Computed values

When the reaction HfI4 → HfI3* + I* on non-crystalline Si$_3$N$_4$ with 4.3 surface NH$_2$ and 4.3 surface NH per square nanometer (1.16 nm² slab cell, gas phase at 10 Pa) is calculated with transition-state theory on HSE06-D3(BJ)//r²SCAN+rVV10 (remark: r2SCAN+rVV10 missed its lab check on sticking probabilities; includes a surface proton's move; its edge-sharing tetrahedra may be unusually reactive; one patch of a glass that a learned potential made; the product can fall back, so it assumes a further step that takes 1 s; the saddle may be that of another motion; the slab has a lower form; with estimated vibrations), the log10 of the net rate per site in s⁻¹, ignoring competing reactions (150 °C) is -11.1, the log10 of the net rate per site in s⁻¹, ignoring competing reactions (250 °C) is -6.7, the log10 of the net rate per site in s⁻¹, ignoring competing reactions (350 °C) is -3.8 and the log10 of the net rate per site in s⁻¹, ignoring competing reactions (450 °C) is -2.1.
When the reaction O-H* + Hf(NMe2)4 → O-Hf(NMe2)3* + HNMe2 (Hf(NMe2)4 = tetrakis(dimethylamido)hafnium) at a full inhibitor layer of bis(dimethylamino)dimethylsilane (bound by SiMe2(NMe2)2 + H* → SiC4H12N* + C2H7N; 1.4 per nm²), less one molecule per cell, on Cu2O(100) with 5.6 bridging OH per nm² (a model of copper's native oxide) (1.43 nm² cell, gas at 10 Pa) is calculated with transition-state theory on rev-vdW-DF2//r²SCAN+rVV10 (remark: not checked against measurements; an unconfirmed saddle; the separated products may be too high; with estimated vibrations), the log10 of the net rate per site in s⁻¹, ignoring competing reactions (150 °C) is 4.1, the log10 of the net rate per site in s⁻¹, ignoring competing reactions (250 °C) is 3.8 and the log10 of the net rate per site in s⁻¹, ignoring competing reactions (350 °C) is 2.6.
When the reaction [C5H4N]* + Ru(tmm)(CO)3 → [C5H4N]Ru(tmm)(CO)2* + CO (Ru(tmm)(CO)3 = tricarbonyl(trimethylenemethane)ruthenium) at a full inhibitor layer of pyridine (bound by pyridine → C5H4N* + ½ H2; 4.7 per nm²) on clean (110) facet of W (1.48 nm² slab cell, gas phase at 10 Pa) is calculated with transition-state theory on rev-vdW-DF2//r²SCAN+rVV10 (remark: not checked against measurements; from a constrained structure, not a true saddle; other bonds change too; the final products' energy is unknown; with estimated vibrations), the log10 of the net rate per site in s⁻¹, ignoring competing reactions (150 °C) is -33.4, the log10 of the net rate per site in s⁻¹, ignoring competing reactions (250 °C) is -27.6 and the log10 of the net rate per site in s⁻¹, ignoring competing reactions (350 °C) is -23.7.
When the reaction [C4H9O3P]H* + MoO2Cl2 → [C4H9O3P]MoO2Cl* + HCl at a full inhibitor layer of butylphosphonic acid (bound by BuPO3H2 + OH* → PC4H10O3* + H2O; 3.3 per nm²) on a-HfO$_2$ with an OH site density of 6.7 sites/nm² (1.19 nm² slab cell, gas phase at 10 Pa) is calculated with transition-state theory on HSE06-D3(BJ)//r²SCAN+rVV10 (remark: not checked against measurements; an unconfirmed saddle; one patch of a glass that a learned potential made; the separated products may be too high; with estimated vibrations), the log10 of the net rate per site in s⁻¹, ignoring competing reactions (250 °C) is -1.2, the log10 of the net rate per site in s⁻¹, ignoring competing reactions (400 °C) is -1.1 and the log10 of the net rate per site in s⁻¹, ignoring competing reactions (550 °C) is -1.0.
When the reaction MoCl5 → MoCl4* + Cl* at a full inhibitor layer of aniline (bound by aniline → C6H6N* + ½ H2; 4.5 per nm²), less one molecule per cell, on bare TiN(100) (1.78 nm² cell, gas at 10 Pa) is calculated with transition-state theory on r²SCAN+rVV10 (remark: not checked against measurements; from a constrained structure, not a true saddle; the adsorbed precursor is ionized, so this holds only at about one per cell; the top may be a constrained point on the way into the layer; with estimated vibrations), the log10 of the net rate per site in s⁻¹, ignoring competing reactions (250 °C) is 4.1, the log10 of the net rate per site in s⁻¹, ignoring competing reactions (400 °C) is 4.1 and the log10 of the net rate per site in s⁻¹, ignoring competing reactions (550 °C) is 4.0.
We ran transition-state theory on ωB97M-V//r²SCAN+rVV10 on the reaction [C6H5S]* + Mo(CO)6 → [C6H5S]Mo(CO)5* + CO at a full inhibitor layer of benzenethiol (bound by PhSH + OH* → C6H5S* + H2O; 2.7 per nm²) on amorphous Al2O3 with 7.2 OH per nm² (1.11 nm² cell, gas at 10 Pa) (remark: not checked against measurements; from a constrained structure, not a true saddle; one patch of a glass that a learned potential made; the slab has a lower form; with estimated vibrations) and found that its log10 of the net rate per site in s⁻¹, ignoring competing reactions (150 °C) is -8.1, its log10 of the net rate per site in s⁻¹, ignoring competing reactions (250 °C) is -6.6 and its log10 of the net rate per site in s⁻¹, ignoring competing reactions (350 °C) is -5.6.
When the reaction O-H* + Mo(C6H6)2 → O-Mo(C6H6)(C6H6·H)* at a full inhibitor layer of (dimethylamino)trimethylsilane (bound by SiMe3(NMe2) + H* → SiC3H9* + C2H7N; 2.8 per nm²) on a-SiO$_2$ with an OH site density of 4.1 sites/nm² (1.45 nm² slab cell, gas phase at 10 Pa) is calculated with transition-state theory on HSE06-D3(BJ)//r²SCAN+rVV10 (remark: not checked against measurements; a spectator ligand has slipped on or left its metal; a structure isn't fully relaxed; one patch of a glass that a learned potential made; the product can fall back, so it assumes a further step that takes 1 s; the slab has a lower form; with estimated vibrations), the log10 of the net rate per site in s⁻¹, ignoring competing reactions (150 °C) is -37.6, the log10 of the net rate per site in s⁻¹, ignoring competing reactions (250 °C) is -33.1 and the log10 of the net rate per site in s⁻¹, ignoring competing reactions (350 °C) is -30.1.
When the reaction Mo(NtBu)2(NMe2)2 → Mo(NtBu)2(NMe2)* + NMe2* (Mo(NtBu)2(NMe2)2 = bis(tert-butylimido)bis(dimethylamido)molybdenum) on bare Ru(0001) (1.57 nm² cell, gas at 10 Pa) is calculated with transition-state theory on r²SCAN+rVV10 (remark: this method missed its lab check on sticking probabilities; a higher saddle may lie on the way; the saddle covers only part of the step; the saddle may be that of another motion), the log10 of the net rate per site in s⁻¹, ignoring competing reactions (150 °C) is 4.2, the log10 of the net rate per site in s⁻¹, ignoring competing reactions (250 °C) is 4.1, the log10 of the net rate per site in s⁻¹, ignoring competing reactions (350 °C) is 4.1 and the log10 of the net rate per site in s⁻¹, ignoring competing reactions (450 °C) is 4.0.
When the reaction Et2S → C2H5S* + C2H5* (Et2S = diethyl sulfide) on clean (111) facet of Cu (0.88 nm² slab cell, gas phase at 10 Pa) is calculated with transition-state theory on rev-vdW-DF2//r²SCAN+rVV10 (remark: this method missed its lab check on sticking probabilities; a structure isn't fully relaxed; the product can fall back, so it assumes a further step that takes 1 s; with estimated vibrations), the log10 of the net rate per site in s⁻¹, ignoring competing reactions (150 °C) is -4.9, the log10 of the net rate per site in s⁻¹, ignoring competing reactions (250 °C) is -5.8, the log10 of the net rate per site in s⁻¹, ignoring competing reactions (350 °C) is -6.9 and the log10 of the net rate per site in s⁻¹, ignoring competing reactions (450 °C) is -7.7.
We ran transition-state theory on HSE06-D3(BJ)//r²SCAN+rVV10 on the reaction N-H* + HfCpCl3 → N-Hf(C5H5)Cl2* + HCl (HfCpCl3 = trichloro(cyclopentadienyl)hafnium) on AlN(0001) with θ(NH$_2$) = 0.75 and θ(NH$_3$) = 0.25 per top-layer Al atom (1.00 nm² slab cell, gas phase at 10 Pa) (remark: r2SCAN+rVV10 missed its lab check on sticking probabilities; the adsorbed by-product has given its proton to another atom; the polar slab has an unscreened field) and found that its log10 of the net rate per site in s⁻¹, ignoring competing reactions (150 °C) is -6.5, its log10 of the net rate per site in s⁻¹, ignoring competing reactions (250 °C) is -5.9, its log10 of the net rate per site in s⁻¹, ignoring competing reactions (350 °C) is -5.4 and its log10 of the net rate per site in s⁻¹, ignoring competing reactions (450 °C) is -5.1.
We ran transition-state theory on optB88-vdW//r²SCAN+rVV10 on the reaction C6H6N* + H2 → aniline + H* at a full inhibitor layer of aniline (bound by aniline + OH* → C6H6N* + H2O; 3.9 per nm²) on a-Ta$_2$O$_5$ with an OH site density of 4.7 sites/nm² (1.27 nm² slab cell, gas phase at 10 Pa) (remark: r2SCAN+rVV10 missed its lab check on layers' densities and losses; one patch of a glass that a learned potential made; the loss may only thin the layer; the slab has a lower form) and found that its log10 of the net rate per site in s⁻¹, ignoring competing reactions (150 °C) is -13.4, its log10 of the net rate per site in s⁻¹, ignoring competing reactions (250 °C) is -10.2, its log10 of the net rate per site in s⁻¹, ignoring competing reactions (350 °C) is -8.1 and its log10 of the net rate per site in s⁻¹, ignoring competing reactions (450 °C) is -6.6.
We ran transition-state theory on optB88-vdW//r²SCAN+rVV10 on the reaction Ru(tmm)(CO)3 → Ru(tmm)(CO)2* + CO* (Ru(tmm)(CO)3 = tricarbonyl(trimethylenemethane)ruthenium) at a full inhibitor layer of acetylacetone (enol) (bound by Hacac → C5H7O2* + H*; 2.6 per nm²) on bare C54-TiSi2(001) (1.57 nm² cell, gas at 10 Pa) (remark: not checked against measurements; a higher saddle may lie on the way; from a constrained structure, not a true saddle; other bonds change too; the inhibitors move aside, over an unknown barrier; the product can fall back, so it assumes a further step that takes 1 s; the slab has a lower form; with estimated vibrations) and found that its log10 of the net rate per site in s⁻¹, ignoring competing reactions (150 °C) is -33.7, its log10 of the net rate per site in s⁻¹, ignoring competing reactions (250 °C) is -30.2 and its log10 of the net rate per site in s⁻¹, ignoring competing reactions (350 °C) is -27.8.
We ran transition-state theory on r²SCAN+rVV10 on the reaction [C4H10N]* + MoO2Cl2 → Cl* + [C4H10N]MoO2Cl* at a full inhibitor layer of butylamine (bound by BuNH2 → C4H10N* + ½ H2; 5.9 per nm²), less one molecule per cell, on bare Mo(110) (1.54 nm² cell, gas at 10 Pa) (remark: not checked against measurements; from a constrained structure, not a true saddle; other bonds change too; the adsorbed precursor is ionized, so this holds only at about one per cell; the top may be a constrained point on the way into the layer; with estimated vibrations) and found that its log10 of the net rate per site in s⁻¹, ignoring competing reactions (250 °C) is 2.1, its log10 of the net rate per site in s⁻¹, ignoring competing reactions (400 °C) is 1.5 and its log10 of the net rate per site in s⁻¹, ignoring competing reactions (550 °C) is 1.2.
When the reaction O-H* + MoO2Cl2 → O-MoO2Cl* + HCl at a full inhibitor layer of butylphosphonic acid (bound by BuPO3H2 + OH* → PC4H10O3* + H2O; 3.4 per nm²) on a-TiO$_2$ with an OH site density of 4.1 sites/nm² (1.46 nm² slab cell, gas phase at 10 Pa) is calculated with transition-state theory on r²SCAN+rVV10 (remark: not checked against measurements; a higher saddle may lie on the way; an unconfirmed saddle; one patch of a glass that a learned potential made; the separated products may be too high; with estimated vibrations), the log10 of the net rate per site in s⁻¹, ignoring competing reactions (250 °C) is -22.1, the log10 of the net rate per site in s⁻¹, ignoring competing reactions (400 °C) is -17.4 and the log10 of the net rate per site in s⁻¹, ignoring competing reactions (550 °C) is -14.3.
When the reaction O-H* + Ru(tmm)(CO)3 → O-Ru(CO)3(tmm·H)* (Ru(tmm)(CO)3 = tricarbonyl(trimethylenemethane)ruthenium) at a full inhibitor layer of acetic acid (bound by AcOH + OH* → C2H3O2* + H2O; 4.5 per nm²), less one molecule per cell, on hydroxylated ZrO$_2$(-111) in the monoclinic phase, with 4.5 bridging OH/nm² (1.33 nm² slab cell, gas phase at 10 Pa) is calculated with transition-state theory on ωB97M-V//r²SCAN+rVV10 (remark: not checked against measurements; the product can fall back, so it assumes a further step that takes 1 s; with estimated vibrations), the log10 of the net rate per site in s⁻¹, ignoring competing reactions (150 °C) is -14.1, the log10 of the net rate per site in s⁻¹, ignoring competing reactions (250 °C) is -13.6 and the log10 of the net rate per site in s⁻¹, ignoring competing reactions (350 °C) is -13.6.